the reaction Al(dmap)I2* → AlI2* + dmap* on Al-terminated Ni2Al3(10-11), dmap: 1-dimethylamino-2-propoxide by harmonic transition-state theory on RPBE//rev-vdW-DF2 (remark: the barrier may be far too high, as the path may not begin at the reactant's lowest pose; DFT didn't follow the whole path; further bonds break past the saddle) => log10 of the rate constant of the forward reaction in s⁻¹ at 200 °C 8.7, log10 of the rate constant of the forward reaction in s⁻¹ at 300 °C 9.6, log10 of the rate constant of the forward reaction in s⁻¹ at 400 °C 10.2, log₁₀(k_−1/s⁻¹), reverse step, per site with θ = 1 for each reacting adsorbate, T = 300 °C 3.5, log10 γ at 300 °C, γ = reaction probability per gas-surface collision -5.2
reaction HfH(cyclo[CCHCHCHCH])(NH)Cl* → HfH(cyclo[CCHCHCHCH])(NH)* + Cl* on Hf/N-terminated HfN(100) by harmonic transition-state theory on optB88-vdW//rev-vdW-DF2 (remark: the same calculation in rev-vdW-DF2 missed its lab check on barriers) => log10 of the rate constant of the forward reaction in s⁻¹ at 200 °C 7.8, log10 of the rate constant of the forward reaction in s⁻¹ at 300 °C 8.6, log10 of the rate constant of the forward reaction in s⁻¹ at 400 °C 9.1, log₁₀(k_−1/s⁻¹), reverse step, per site with θ = 1 for each reacting adsorbate, T = 300 °C 8.8
reaction Ru(EtCp)(dmpd)* → Ru(dmpd)* + (EtCp)* on Ru(0001) precovered with 1.3 dmpd per nm², 1.59 nm² cell, dmpd: 2,4-dimethylpentadienyl by harmonic transition-state theory on rev-vdW-DF2 (remark: this method missed its lab check on clean surfaces' barriers; the path may rise further; a lower path may have been missed; only an estimate, as no saddle converged; may be too fast, as any rise to the separated fragments isn't counted) => log10 of the rate constant of the forward reaction in s⁻¹ at 200 °C -7.0, log10 of the rate constant of the forward reaction in s⁻¹ at 300 °C -3.5, log10 of the rate constant of the forward reaction in s⁻¹ at 400 °C -1.0, decadic logarithm of the reactive sticking coefficient at 300 °C in the absence of blocking by the layer -10.9
elementary step SiH₃N(CH₃)₂* → N(CH₃)₂* + SiH₃* over the Si termination of NiSi₂(111) in the presence of preadsorbed nickel (15.6 atoms/nm²), A = 1.15 nm² by harmonic transition-state theory on rev-vdW-DF2 (remark: this method missed its lab check on clean surfaces' barriers; may be too fast, as any rise to the separated fragments isn't counted) => log10 of the rate constant of the forward reaction in s⁻¹ at 200 °C 1.2, log10 of the rate constant of the forward reaction in s⁻¹ at 300 °C 3.3, log10 of the rate constant of the forward reaction in s⁻¹ at 400 °C 4.8, log10 γ at 300 °C, γ = reaction probability per gas-surface collision 0.0
reaction Ru(Me-amd)2(CO)2* → Ru(Me-amd)2(CO)* + CO* on Al/Ru-terminated RuAl(110), Me-amd: N,N'-dimethylacetamidinate by harmonic transition-state theory on optB88-vdW//rev-vdW-DF2 (remark: the same calculation in rev-vdW-DF2 missed its lab check on barriers; the barrier may be too low, as DFT didn't follow the whole path) => log10 of the rate constant of the forward reaction in s⁻¹ at 200 °C 12.2, log10 of the rate constant of the forward reaction in s⁻¹ at 300 °C 12.4, log10 of the rate constant of the forward reaction in s⁻¹ at 400 °C 12.5, log₁₀(k_−1/s⁻¹), reverse step, per site with θ = 1 for each reacting adsorbate, T = 300 °C 6.1, log10 γ at 300 °C, γ = reaction probability per gas-surface collision 0.0
the reaction MoCl4* → MoCl3* + Cl* on Si-terminated Mo3Si(110) precovered with 3.7 N(CH3)2 per nm², 1.35 nm² cell by harmonic transition-state theory on RPBE//rev-vdW-DF2 (remark: the layer rearranges into a higher form than its reference, and a lower one may exist; the search may have missed a lower arrangement of the layer; may be too fast, as any rise to the separated fragments isn't counted) => log10 of the rate constant of the forward reaction in s⁻¹ at 200 °C 5.3, log10 of the rate constant of the forward reaction in s⁻¹ at 300 °C 6.7, log10 of the rate constant of the forward reaction in s⁻¹ at 400 °C 7.6, decadic logarithm of the reactive sticking coefficient at 300 °C in the absence of blocking by the layer -12.4
decomposition of surface-bound POF₃ to surface-bound PF₃ and oxygen adatom on Pt(111) by harmonic transition-state theory on RPBE//rev-vdW-DF2 (remark: the barrier may be too low, as DFT didn't follow the whole path; the reactant is unbound in this method, so this means little) => log10 of the rate constant of the forward reaction in s⁻¹ at 200 °C -0.9, log10 of the rate constant of the forward reaction in s⁻¹ at 300 °C 1.2, log10 of the rate constant of the forward reaction in s⁻¹ at 400 °C 2.7
decomposition of SiH₃CH₃* to CH₃* + SiH₃* on t-WSi₂(112) with Si termination and a precoverage of 16.9 F/nm², A = 1.24 nm² by harmonic transition-state theory on RPBE//rev-vdW-DF2 (remark: the surface itself rearranges; the layer rearranges into a lower form than its reference; the layer has a lower arrangement that the search missed; the barrier may be too high, as the path starts above the reactants' lowest state; counts from the reactant's rearranged layer; the top may be too high, as its layer is in a higher form than the reactant's; may include a further rebuilding of the surface; only an estimate, as no saddle converged; the reactant is unbound in this method, so this means little) => log10 of the rate constant of the forward reaction in s⁻¹ at 200 °C -61.5, log10 of the rate constant of the forward reaction in s⁻¹ at 300 °C -48.9, log10 of the rate constant of the forward reaction in s⁻¹ at 400 °C -40.1
the reaction SiH3N(CH3)2* → SiH2N(CH3)2* + H* on Si-terminated IrSi(011) (axes b < a < c) precovered with 19.1 Ir per nm², 1.57 nm² cell by harmonic transition-state theory on RPBE//rev-vdW-DF2 (remark: it may split as it lands; the saddle is mainly another motion than the bond's breaking; may be too fast, as any rise to the separated fragments isn't counted) => log10 of the rate constant of the forward reaction in s⁻¹ at 200 °C 11.2, log10 of the rate constant of the forward reaction in s⁻¹ at 300 °C 11.4, log10 of the rate constant of the forward reaction in s⁻¹ at 400 °C 11.5
reaction Hf(cyclo[CCHCHCHCH])Cl3* → HfCl3* + cyclo[CCHCHCHCH]* on Si-terminated HfSi(210) (axes b < c < a) by harmonic transition-state theory on RPBE//rev-vdW-DF2 (remark: an adsorbate's ring lies on the surface, and has nearly left its metal; the saddle has no imaginary mode on a rigid slab) => log10 of the rate constant of the forward reaction in s⁻¹ at 200 °C 11.8, log10 of the rate constant of the forward reaction in s⁻¹ at 300 °C 12.0, log10 of the rate constant of the forward reaction in s⁻¹ at 400 °C 12.1
elementary step Co(CO)₄* → Co(CO)₃* + CO* over the Si termination of CoSi₂(111) in the presence of preadsorbed hydrogen (8.1 atoms/nm²), A = 1.12 nm² by harmonic transition-state theory on rev-vdW-DF2 (remark: this method missed its lab check on clean surfaces' barriers; the layer has a lower arrangement that the search missed; may be too fast, as any rise to the separated fragments isn't counted) => log10 of the rate constant of the forward reaction in s⁻¹ at 200 °C 7.5, log10 of the rate constant of the forward reaction in s⁻¹ at 300 °C 8.5, log10 of the rate constant of the forward reaction in s⁻¹ at 400 °C 9.2, decadic logarithm of the reactive sticking coefficient at 300 °C in the absence of blocking by the layer 0.0
reaction Ta(NH3)Cp(CO)* → Ta(NH3)(Cp)* + CO* on N-terminated ε-TaN(10-11) by harmonic transition-state theory on r2SCAN+rVV10//rev-vdW-DF2 (remark: the same calculation in rev-vdW-DF2 missed its lab check on barriers) => log10 of the rate constant of the forward reaction in s⁻¹ at 200 °C 3.2, log10 of the rate constant of the forward reaction in s⁻¹ at 300 °C 4.9, log10 of the rate constant of the forward reaction in s⁻¹ at 400 °C 6.0, log₁₀(k_−1/s⁻¹), reverse step, per site with θ = 1 for each reacting adsorbate, T = 300 °C 11.9
Mo(C₆H₆)(CO)₃* → Mo(CO)₃* + C₆H₆* on CO-precovered Mo(110) (9.1 CO/nm²), A = 1.75 nm² by harmonic transition-state theory on rev-vdW-DF2 (remark: this method missed its lab check on clean surfaces' barriers; only an estimate, as no saddle converged; may be too fast, as any rise to the separated fragments isn't counted) => log10 of the rate constant of the forward reaction in s⁻¹ at 200 °C -45.7, log10 of the rate constant of the forward reaction in s⁻¹ at 300 °C -35.4, log10 of the rate constant of the forward reaction in s⁻¹ at 400 °C -28.2, decadic logarithm of the reactive sticking coefficient at 300 °C in the absence of blocking by the layer -15.1
the reaction Ni(iPr-amd)2* → Ni(iPr-amd)* + iPr-amd* on Ni/Si-terminated NiSi(010) (axes b < a < c), iPr-amd: N,N'-diisopropylacetamidinate by harmonic transition-state theory on rev-vdW-DF2 (remark: this method missed its lab check on barriers; the surface itself rearranges) => log10 of the rate constant of the forward reaction in s⁻¹ at 200 °C 8.8, log10 of the rate constant of the forward reaction in s⁻¹ at 300 °C 9.3, log10 of the rate constant of the forward reaction in s⁻¹ at 400 °C 9.7
reaction H2* + F* → HF* + H* on Si-terminated ZrSi2(021) (axes c < a < b) by harmonic transition-state theory on RPBE//rev-vdW-DF2 => log10 of the forward rate coefficient in s⁻¹ per surface site at 200 °C, for unit coverages of the reactants 1.4, log10 of the forward rate coefficient in s⁻¹ per surface site at 300 °C, for unit coverages of the reactants 3.4, log10 of the forward rate coefficient in s⁻¹ per surface site at 400 °C, for unit coverages of the reactants 4.8, log₁₀(k_−1/s⁻¹), reverse step, per site with θ = 1 for each reacting adsorbate, T = 300 °C 7.8
Al(CH₃)₂F* → Al(CH₃)F* + CH₃* on Al/Co-terminated CoAl(110) by harmonic transition-state theory on rev-vdW-DF2 (remark: this method missed its lab check on barriers) => log10 of the rate constant of the forward reaction in s⁻¹ at 200 °C 9.8, log10 of the rate constant of the forward reaction in s⁻¹ at 300 °C 10.2, log10 of the rate constant of the forward reaction in s⁻¹ at 400 °C 10.5, log₁₀(k_−1/s⁻¹), reverse step, per site with θ = 1 for each reacting adsorbate, T = 300 °C 3.1, log10 γ at 300 °C, γ = reaction probability per gas-surface collision 0.0
the reaction Ti(CH3)Cl3* → TiCl3* + CH3* on Al-terminated Al3Ti(110) precovered with 17.1 Al per nm², 1.4 nm² cell by harmonic transition-state theory on rev-vdW-DF2 (remark: this method missed its lab check on clean surfaces' barriers; the path may rise further; only an estimate, as no saddle converged; may be too fast, as any rise to the separated fragments isn't counted) => log10 of the rate constant of the forward reaction in s⁻¹ at 200 °C 10.5, log10 of the rate constant of the forward reaction in s⁻¹ at 300 °C 10.7, log10 of the rate constant of the forward reaction in s⁻¹ at 400 °C 10.9, log10 γ at 300 °C, γ = reaction probability per gas-surface collision -1.3
acac* + NH₃* → Hacac* + NH₂* on Rh(100), Hacac: acetylacetone (enol), acac: acetylacetonate by harmonic transition-state theory on r2SCAN+rVV10//rev-vdW-DF2 (remark: the same calculation in rev-vdW-DF2 missed its lab check on barriers) => log10 of the forward rate coefficient in s⁻¹ per surface site at 200 °C, for unit coverages of the reactants 4.0, log10 of the forward rate coefficient in s⁻¹ per surface site at 300 °C, for unit coverages of the reactants 5.2, log10 of the forward rate coefficient in s⁻¹ per surface site at 400 °C, for unit coverages of the reactants 6.1, log₁₀(k_−1/s⁻¹), reverse step, per site with θ = 1 for each reacting adsorbate, T = 300 °C 4.9
surface reaction SiH₂SiH₂SiH₂_ads → SiH₂SiH₂_ads + SiH₂_ads on Mo₅Si₃(110), Si termination by harmonic transition-state theory on optB88-vdW//rev-vdW-DF2 (remark: the same calculation in rev-vdW-DF2 missed its lab check on barriers; the saddle has no imaginary mode on a rigid slab) => log10 of the rate constant of the forward reaction in s⁻¹ at 200 °C 1.7, log10 of the rate constant of the forward reaction in s⁻¹ at 300 °C 3.7, log10 of the rate constant of the forward reaction in s⁻¹ at 400 °C 5.0, log₁₀(k_−1/s⁻¹), reverse step, per site with θ = 1 for each reacting adsorbate, T = 300 °C 5.1
conversion of adsorbed 1,5-cyclooctadiene into cyclo[CCH₂CH₂CHCHCH₂CH₂CH]* and H* on Ir(100), cod: 1,5-cyclooctadiene by harmonic transition-state theory on RPBE//rev-vdW-DF2 => log10 of the rate constant of the forward reaction in s⁻¹ at 200 °C 8.5, log10 of the rate constant of the forward reaction in s⁻¹ at 300 °C 9.4, log10 of the rate constant of the forward reaction in s⁻¹ at 400 °C 10.0, log₁₀(k_−1/s⁻¹), reverse step, per site with θ = 1 for each reacting adsorbate, T = 300 °C 7.6, log10 γ at 300 °C, γ = reaction probability per gas-surface collision -2.3
reaction CoCp2* → Co(Cp)* + (Cp)* on Co/Si-terminated CoSi(100) precovered with 20.5 Co per nm², A = 1.56 nm² by harmonic transition-state theory on optB88-vdW//rev-vdW-DF2 (remark: the same calculation in rev-vdW-DF2 missed its lab check on clean surfaces' barriers; it may split as it lands; the path may rise further; only an estimate, as no saddle converged; may be too fast, as any rise to the separated fragments isn't counted) => log10 of the rate constant of the forward reaction in s⁻¹ at 200 °C 2.9, log10 of the rate constant of the forward reaction in s⁻¹ at 300 °C 4.6, log10 of the rate constant of the forward reaction in s⁻¹ at 400 °C 5.8
reaction Si3H8* → SiH3SiH2SiH2* + H* on Si-terminated MnP-type RhSi(011) (axes b < a < c) precovered with 4.4 PF3 per nm², A = 1.58 nm² by harmonic transition-state theory on optB88-vdW//rev-vdW-DF2 (remark: the same calculation in rev-vdW-DF2 missed its lab check on clean surfaces' barriers; it may split as it lands; the saddle has no imaginary mode on a rigid slab) => log10 of the rate constant of the forward reaction in s⁻¹ at 200 °C 9.3, log10 of the rate constant of the forward reaction in s⁻¹ at 300 °C 9.6, log10 of the rate constant of the forward reaction in s⁻¹ at 400 °C 9.7
the reaction Al(iPr-amd)(C2H5)2* → Al(iPr-amd)(C2H5)* + C2H5* on Al-terminated NiAl(100), iPr-amd: N,N'-diisopropylacetamidinate by harmonic transition-state theory on rev-vdW-DF2 (remark: this method missed its lab check on barriers; a bond is so stretched that an adsorbate may be little more than its pieces) => log10 of the rate constant of the forward reaction in s⁻¹ at 200 °C 9.3, log10 of the rate constant of the forward reaction in s⁻¹ at 300 °C 9.9, log10 of the rate constant of the forward reaction in s⁻¹ at 400 °C 10.3
the reaction cyclo[CCCHCHCHCH]* → CCHCHCHCHC* on Si/Ti-terminated C54-TiSi2(131) (axes a < b < c) by harmonic transition-state theory on r2SCAN+rVV10//rev-vdW-DF2 (remark: the same calculation in rev-vdW-DF2 missed its lab check on barriers; a much lower path may exist) => log10 of the rate constant of the forward reaction in s⁻¹ at 200 °C -3.3, log10 of the rate constant of the forward reaction in s⁻¹ at 300 °C -0.2, log10 of the rate constant of the forward reaction in s⁻¹ at 400 °C 2.0, log10 of the reverse rate constant in s⁻¹ at 300 °C 3.7
reaction HBr* → Br* + H* on Sc/Si-terminated ScSi(010) (axes c < a < b) by harmonic transition-state theory on RPBE//rev-vdW-DF2 (remark: the saddle is mainly another motion than the bond's breaking) => log10 of the rate constant of the forward reaction in s⁻¹ at 200 °C 12.0, log10 of the rate constant of the forward reaction in s⁻¹ at 300 °C 12.1, log10 of the rate constant of the forward reaction in s⁻¹ at 400 °C 12.2, log₁₀(k_−1/s⁻¹), reverse step, per site with θ = 1 for each reacting adsorbate, T = 300 °C -10.5, log10 γ at 300 °C, γ = reaction probability per gas-surface collision -2.2
reaction TaI₅* → TaI₄* + I* on Al-terminated Al₃Ta(110) precovered with 5.7 I per nm², A = 1.4 nm² by harmonic transition-state theory on r2SCAN+rVV10//rev-vdW-DF2 (remark: the same calculation in rev-vdW-DF2 missed its lab check on clean surfaces' barriers; the layer rearranges into a higher form than its reference, and a lower one may exist; no saddle was found on the path; may be too fast, as any rise to the separated fragments isn't counted) => log10 of the rate constant of the forward reaction in s⁻¹ at 200 °C 7.1, log10 of the rate constant of the forward reaction in s⁻¹ at 300 °C 8.4, log10 of the rate constant of the forward reaction in s⁻¹ at 400 °C 9.2
breakdown of surface-bound Al(CH₃)₂Cl to adsorbed Al(CH₃)Cl and CH₃ fragments on Al-terminated θ-CuAl₂(001) precovered with 8.2 × 10¹⁴ Cl atoms/cm², A = 1.46 nm² by harmonic transition-state theory on optB88-vdW//rev-vdW-DF2 (remark: the same calculation in rev-vdW-DF2 missed its lab check on clean surfaces' barriers; the surface itself rearranges; the layer rearranges into a higher form than its reference, and a lower one may exist; only an estimate, as no saddle converged; may be too fast, as any rise to the separated fragments isn't counted) => log10 of the rate constant of the forward reaction in s⁻¹ at 200 °C -12.4, log10 of the rate constant of the forward reaction in s⁻¹ at 300 °C -8.6, log10 of the rate constant of the forward reaction in s⁻¹ at 400 °C -5.9, decadic logarithm of the reactive sticking coefficient at 300 °C in the absence of blocking by the layer -20.5
Al(N(CH₃)₂)I2* → AlI₂* + N(CH₃)₂* on the Al-terminated D0_23-ZrAl₃(110) surface by harmonic transition-state theory on r2SCAN+rVV10//rev-vdW-DF2 (remark: the same calculation in rev-vdW-DF2 missed its lab check on barriers) => log10 of the rate constant of the forward reaction in s⁻¹ at 200 °C 5.9, log10 of the rate constant of the forward reaction in s⁻¹ at 300 °C 7.2, log10 of the rate constant of the forward reaction in s⁻¹ at 400 °C 8.1, log₁₀(k_−1/s⁻¹), reverse step, per site with θ = 1 for each reacting adsorbate, T = 300 °C 5.5, log10 γ at 300 °C, γ = reaction probability per gas-surface collision 0.0
surface reaction between Zn(C₂H₅)₂* and WOF₄* giving Zn(C₂H₅)₂F* and WOF₃* on tungsten (110) by harmonic transition-state theory on RPBE//rev-vdW-DF2 (remark: only an estimate, as no saddle converged; further bonds break past the saddle) => log10 of the forward rate coefficient in s⁻¹ per surface site at 200 °C, for unit coverages of the reactants -13.1, log10 of the forward rate coefficient in s⁻¹ per surface site at 300 °C, for unit coverages of the reactants -8.5, log10 of the forward rate coefficient in s⁻¹ per surface site at 400 °C, for unit coverages of the reactants -5.3
the reaction AlH(CH3)Cl* → AlHCl* + CH3* on Al/Cu-terminated η2-CuAl(001) (axes b < c < a) by harmonic transition-state theory on RPBE//rev-vdW-DF2 => log10 of the rate constant of the forward reaction in s⁻¹ at 200 °C 5.1, log10 of the rate constant of the forward reaction in s⁻¹ at 300 °C 6.5, log10 of the rate constant of the forward reaction in s⁻¹ at 400 °C 7.4, log₁₀(k_−1/s⁻¹), reverse step, per site with θ = 1 for each reacting adsorbate, T = 300 °C 6.4, log10 γ at 300 °C, γ = reaction probability per gas-surface collision -0.2
reaction H2* → 2 H* on Ni-terminated δ-Ni2Si(100) (axes b < a < c) precovered with 5.7 Cl per nm², A = 1.05 nm² by harmonic transition-state theory on RPBE//rev-vdW-DF2 (remark: the barrier may be too high, as the path starts above the reactants' lowest state) => log10 of the rate constant of the forward reaction in s⁻¹ at 200 °C 8.7, log10 of the rate constant of the forward reaction in s⁻¹ at 300 °C 9.4, log10 of the rate constant of the forward reaction in s⁻¹ at 400 °C 9.9, log₁₀(k_−1/s⁻¹), reverse step, per site with θ = 1 for each reacting adsorbate, T = 300 °C 9.2, decadic logarithm of the reactive sticking coefficient at 300 °C in the absence of blocking by the layer -3.2
Mo(NH₂)Br₃* + H* → Mo(NH₂)Br₂* + HBr* on the Mo/N-terminated β-Mo₂N(001) surface by harmonic transition-state theory on RPBE//rev-vdW-DF2 (remark: the path's real top is probably higher; only an estimate, as no saddle converged) => log10 of the forward rate coefficient in s⁻¹ per surface site at 200 °C, for unit coverages of the reactants -13.9, log10 of the forward rate coefficient in s⁻¹ per surface site at 300 °C, for unit coverages of the reactants -9.4, log10 of the forward rate coefficient in s⁻¹ per surface site at 400 °C, for unit coverages of the reactants -6.2, log₁₀(k_−1/s⁻¹), reverse step, per site with θ = 1 for each reacting adsorbate, T = 300 °C 9.2